Computed values

an isolated neutral Ta–Pb atom pair (lowest electronic state found, classical scattering, repulsive part of the potential, vs. center-of-mass energy) was studied in scalar-relativistic Hartree-Fock (remark: not checked against measurements), where its momentum-transfer cross section (at 100 eV) equals 6.08 Å², its momentum-transfer cross section (at 300 eV) equals 3.92 Å², its momentum-transfer cross section (at 1000 eV) equals 2.29 Å² and its momentum-transfer cross section (at 3000 eV) equals 1.33 Å².